First-principles data

Crystal	Space group	Case	Theory	Remark	Solution energy relative to the elemental solute [eV]
Co2SrGe2	I4/mmm	dilute Cr impurity	r2SCAN meta-GGA	it replaces Co; with a chemical potential of -0.05 eV for the replaced atom	0.47
W7Ta	Im-3m	dilute Mn impurity	r2SCAN meta-GGA	it replaces Ta; with a chemical potential of -0.45 eV for the replaced atom	0.90